Simulation summary

Within LAK on r2SCAN geometries, an O atom (bonded to 1 In and 2 Ga; 3.73 Å from the defect) at interstitial H (charge +1; as a hydroxyl; nearest metals In at 2.3 Å, In at 2.6 Å, In at 2.7 Å, In at 2.7 Å and Ga at 3.0 Å) in non-crystalline In-Ga oxide of metal composition In:Ga = 2:1 (remark: such values missed their lab check; a learned potential made the glass) is found to have a quadrupole coupling C_Q of ¹⁷O of 4.85 MHz. Within r2SCAN, an O atom (bonded to 1 In and 3 Zn; 3.54 Å from the defect) at an O vacancy holding two H (charge 0; as two H on metals; the missing O was bonded to 1 In and 3 Zn; nearest metals In at 2.0 Å, Zn at 2.1 Å, Zn at 2.1 Å, Zn at 2.3 Å and In at 3.3 Å) in non-crystalline In-Zn oxide of metal composition In:Zn = 1:3 (remark: such values missed their lab check; a learned potential made the glass) is found to have a quadrupole coupling C_Q of ¹⁷O of 2.53 MHz and a field-gradient asymmetry η of 0.68. Within r2SCAN, an O atom (bonded to 1 In, 2 Ga and 1 Zn; 3.30 Å from the defect) at an O vacancy with one H 3.7 Å away (charge +1; as H on metal; the missing O was bonded to 3 In and 2 Zn; the metals nearest to the vacant site are Zn at 2.2 Å, In at 2.2 Å, In at 2.3 Å, In at 2.5 Å and Zn at 2.5 Å) in amorphous In-Ga-Zn oxide (In:Ga:Zn = 2:1:3) (remark: such values missed their lab check; a learned potential made the glass; the sign means little, as η is near 1) is found to have a quadrupole coupling C_Q of ¹⁷O of 3.28 MHz and a field-gradient asymmetry η of 0.92. An O atom (bonded to 3 In; 3.12 Å from the defect) at two interstitial H from a split H2 (charge 0; as one H on metal and a hydroxyl; the metals nearest to either H are Zn at 1.6 Å, Zn at 2.4 Å, In at 2.5 Å, Zn at 2.6 Å and In at 2.7 Å) in non-crystalline In-Zn oxide of metal composition In:Zn = 2:1 was studied in r2SCAN (remark: such values missed their lab check; a learned potential made the glass), where its quadrupole coupling C_Q of ¹⁷O equals 4.35 MHz and its field-gradient asymmetry η equals 0.47. An O atom (bonded to 1 Ga and 3 Zn; 3.03 Å from the defect) at an O vacancy (charge +2; the missing O was bonded to 1 Ga and 2 Zn; nearest metals Zn at 2.0 Å, Zn at 2.7 Å, Ga at 2.7 Å, Zn at 2.8 Å and Zn at 3.0 Å) in non-crystalline Ga-Zn oxide of metal composition Ga:Zn = 1:5 was studied in r2SCAN (remark: such values missed their lab check; a learned potential made the glass; includes a lasting rearrangement of the glass), where its quadrupole coupling C_Q of ¹⁷O equals 2.85 MHz and its field-gradient asymmetry η equals 0.44. An O atom (bonded to 1 Ga and 3 Zn; 3.07 Å from the defect) at interstitial H (charge -1; as H on metal; nearest metals Zn at 1.6 Å, Ga at 1.7 Å, Ga at 3.0 Å, Ga at 3.1 Å and Ga at 3.6 Å) in amorphous Ga-Zn oxide (Ga:Zn = 5:1) was studied in LAK on r2SCAN geometries (remark: such values missed their lab check; a learned potential made the glass; usually not the lowest form at this charge), where its quadrupole coupling C_Q of ¹⁷O equals -3.76 MHz. An O atom (bonded to 1 In and 2 Ga at 1.84 to 2.15 Å) (the higher in coupling of 2 such) in amorphous indium gallium zinc oxide with an atomic ratio of In:Ga:Zn = 2:3:1 (melt-quench model no. 7, without defects) was studied in r2SCAN with semicore states (remark: such values missed their lab check; a learned potential made the glass), where its quadrupole coupling C_Q of ¹⁷O equals 4.60 MHz. An O atom (bonded to 3 Ga at 1.87 to 1.99 Å) in amorphous indium gallium zinc oxide with an atomic ratio of In:Ga:Zn = 1:4:1 (melt-quench model no. 4, without defects) was studied in LAK on r2SCAN geometries (remark: such values missed their lab check; a learned potential made the glass), where its quadrupole coupling C_Q of ¹⁷O equals 4.55 MHz. An O atom (bonded to 3 In and 1 Ga; 1.80 Å from the defect) at interstitial H (charge +1; as a hydroxyl; nearest metals Ga at 2.5 Å, In at 2.6 Å, In at 2.7 Å, In at 2.8 Å and In at 2.8 Å) in amorphous In-Ga-Zn oxide (In:Ga:Zn = 3:2:1) was studied in LAK on r2SCAN geometries (remark: such values missed their lab check; a learned potential made the glass), where its quadrupole coupling C_Q of ¹⁷O equals 3.05 MHz. An O atom (neighbours Ga at 1.97 Å (which has 4 O), Zn at 1.97 Å (4 O), Zn at 2.10 Å (4 O), Zn at 2.11 Å (4 O); 3.89 Å from the defect) at an O vacancy (charge 0; the missing O was bonded to 3 Ga; nearest metals Ga at 1.6 Å, Ga at 1.7 Å, Zn at 3.4 Å, Zn at 3.4 Å and Ga at 3.5 Å) in non-crystalline Ga-Zn oxide of metal composition Ga:Zn = 2:1 was studied in r2SCAN (remark: such values missed their lab check; a learned potential made the glass; includes a lasting rearrangement of the glass; the sign means little, as η is near 1), where its quadrupole coupling C_Q of ¹⁷O equals 3.52 MHz and its field-gradient asymmetry η equals 0.95. An O atom (bonded to 1 Ga and 2 Zn; 2.02 Å from the defect) at interstitial H (charge -1; as a hydroxyl; nearest metals Zn at 2.4 Å, Zn at 2.5 Å, Ga at 2.6 Å, Zn at 2.7 Å and Ga at 3.2 Å) in non-crystalline Ga-Zn oxide of metal composition Ga:Zn = 1:2 was studied in r2SCAN (remark: such values missed their lab check; a learned potential made the glass; the structure isn't a minimum in HSE06; metals trap two of the electrons, and in HSE06 such forms are almost never as stable as charge +1; includes a lasting rearrangement of the glass), where its quadrupole coupling C_Q of ¹⁷O equals -4.18 MHz and its field-gradient asymmetry η equals 0.62. Within LAK on r2SCAN geometries, an O atom (bonded to 4 In; 3.09 Å from the defect) at an O vacancy holding two H (charge 0; as two H on metals; the missing O was bonded to 2 In and 1 Ga; nearest metals In at 1.8 Å, Ga at 2.0 Å, In at 2.9 Å, Zn at 3.1 Å and In at 3.3 Å) in amorphous In-Ga-Zn oxide (In:Ga:Zn = 3:1:1) (remark: such values missed their lab check; a learned potential made the glass; includes a lasting rearrangement of the glass; the sign means little, as η is near 1) is found to have a quadrupole coupling C_Q of ¹⁷O of 1.51 MHz. Within HSE06 on r2SCAN geometries, an O atom (bonded to 1 In and 2 Ga; 2.44 Å from the defect) at interstitial H (charge +1; as a hydroxyl; nearest metals Ga at 2.4 Å, In at 2.6 Å, Ga at 3.1 Å, Ga at 3.2 Å and In at 3.2 Å) in non-crystalline In-Ga oxide of metal composition In:Ga = 1:2 (remark: such values missed their lab check; a learned potential made the glass; includes a lasting rearrangement of the glass) is found to have a quadrupole coupling C_Q of ¹⁷O of 5.12 MHz. An O atom (bonded to 1 In and 4 Zn at 1.94 to 2.26 Å) in non-crystalline In-Zn oxide of metal composition In:Zn = 1:2 (melt-quench model no. 5, without defects) was studied in LAK on r2SCAN geometries (remark: such values missed their lab check; a learned potential made the glass), where its quadrupole coupling C_Q of ¹⁷O equals -1.26 MHz. An O atom (bonded to 3 In and 1 Ga; 2.90 Å from the defect) at an O vacancy holding two H (charge 0; as two H on metals; the missing O was bonded to 4 In; nearest metals In at 2.2 Å, In at 2.2 Å, In at 2.2 Å, In at 2.4 Å and In at 3.7 Å) in non-crystalline In-Ga oxide of metal composition In:Ga = 3:1 was studied in LAK on r2SCAN geometries (remark: such values missed their lab check; a learned potential made the glass), where its quadrupole coupling C_Q of ¹⁷O equals -1.64 MHz. Within HSE06 on r2SCAN geometries, an O atom (bonded to 3 In; 3.70 Å from the defect) at interstitial H (charge -1; as a hydroxyl; nearest metals In at 2.5 Å, In at 2.7 Å, In at 2.9 Å, In at 2.9 Å and In at 3.1 Å) in amorphous form of In₂O₃ (remark: such values missed their lab check; a learned potential made the glass; the structure isn't a minimum in HSE06; it may ionize in a larger cell; metals trap two of the electrons, and in HSE06 such forms are almost never as stable as charge +1) is found to have a quadrupole coupling C_Q of ¹⁷O of 5.47 MHz.